Simulation summary

Pb_Al in ordered Sc0.2In0.4Al0.4N (Imm2, No. 44) (1 in 10) was studied in HSE06, where its substitution energy equals 5.7 eV. Within PBEsol, Li substituting for Mg in MgGd3O (R-3m) (1 in 6) is found to have a substitution energy of 0.8 eV. Y_La in La-Ag-Al compound LaAg2Al3 (P6/mmm, No. 191) (1 in 9) was studied in r2SCAN+SOC (remark: doubtful: it includes the strain energy of another functional's geometry), where its substitution energy equals 0.4 eV. In_Sr (4-fold site) in strontium hafnate (Cmcm, No. 63) (1 in 8) was studied in r2SCAN, where its substitution energy equals 5.5 eV. Within r2SCAN+rVV10, Cu_Ni in CaNi2O5 (calcium nickel oxide) (Pmmn, No. 59) (1 in 8) (remark: doubtful: it includes the strain energy of another functional's geometry) is found to have a substitution energy of 1.1 eV. Al_Ge in YZrGe (yttrium zirconium germanide) (I4/mmm, No. 139) (1 in 10) was studied in GAM (remark: doubtful: it includes the strain energy of another functional's geometry), where its substitution energy equals 1.1 eV. Within PET-OMat-S (machine-learned potential), Co_Ni (site 2 of 3) in Pd-Ni compound PdNi6 (I4/mmm, No. 139) (1 in 30) is found to have a substitution energy of -0.1 eV. Within PET-MAD-S 1.6 (machine-learned potential), Y_Sr in Sr-Cu-Bi compound SrCuBi (P4/nmm, No. 129) (1 in 8) is found to have a substitution energy of 0.2 eV. Within r2SCAN+rVV10, Au_Mn in HMnNiO3 (Cmc2_1, No. 36) (1 in 4) is found to have a substitution energy of 5.1 eV. Within PBEsol, Er_Au in AuCu I (1 in 16) (remark: doubtful) is found to have a substitution energy of -0.7 eV. Within HSE06, P_Se in BaAg2SnS2Se2 (C2, No. 5) (1 in 8) (remark: doubtful: it includes the strain energy of another functional's geometry) is found to have a substitution energy of 2.0 eV. Within r2SCAN, Se_S (site 1 of 4) in Tl3Cu3Ta2S8 (thallium copper tantalum sulfide) (P1, No. 1) (1 in 16) is found to have a substitution energy of 0.3 eV. O_N in Co3CdN (cobalt cadmium nitride) (Pm-3m, No. 221) (1 in 7) was studied in PBEsol, where its substitution energy equals -0.4 eV. Within PET-MAD-S 1.6 (machine-learned potential), Ge_Sb in ordered YAs0.75Sb0.25 (Cmmm, No. 65) (1 in 4) is found to have a substitution energy of 1.1 eV. Ti_Sc (next to 1 Pd, 4 Rh and 3 Zn) in Sc-Rh-Pd-Zn compound Sc4Rh2PdZn (R-3m, No. 166) (1 in 16) was studied in r2SCAN, where its substitution energy equals 0.6 eV. Sb_Te (4-fold site) in Ti4SnTe8 (titanium tin telluride) (R-3m, No. 166) (1 in 16) was studied in vdW-DF3-opt2 (remark: doubtful: it includes the strain energy of another functional's geometry), where its substitution energy equals 0.6 eV. Br substituting for Te in La2BiTe (R-3m) (1 in 7) was studied in PET-OMat-S (machine-learned potential), where its substitution energy equals 0.5 eV. Within MS-PBEl, Ag substituting for Ti in TiAl2 (I41/amd) (1 in 8) (remark: doubtful: it includes the strain energy of another functional's geometry) is found to have a substitution energy of 1.3 eV. P substituting for C (site 1 of 2) in Hf5C4O (C2/m) (1 in 12) was studied in r2SCAN, where its substitution energy equals 1.4 eV. P_C in HfZr2CN2 (I4/mmm, No. 139) (1 in 5) was studied in rev-vdW-DF2 (remark: doubtful: it includes the strain energy of another functional's geometry), where its substitution energy equals 1.4 eV. Cl_S in ordered MgS0.25Te0.75 (Pmm2, No. 25) (1 in 4) was studied in LDA (remark: doubtful: it includes the strain energy of another functional's geometry), where its substitution energy equals 1.1 eV. Within PET-OMat-S (machine-learned potential), Bi substituting for Co in TiCoGe (P31m) (1 in 9) is found to have a substitution energy of 3.4 eV. Within PET-OMAD-S (machine-learned potential), Pb_Sn (site 1 of 2) in ordered Cd0.75Hg0.25SnTe2 (C2/m, No. 12) (1 in 8) is found to have a substitution energy of 0.0 eV. Within optB88-vdW, Cr substituting for Bi in Ba2BiTaO6 (R-3) (1 in 4) (remark: doubtful: it includes the strain energy of another functional's geometry) is found to have a substitution energy of -1.5 eV.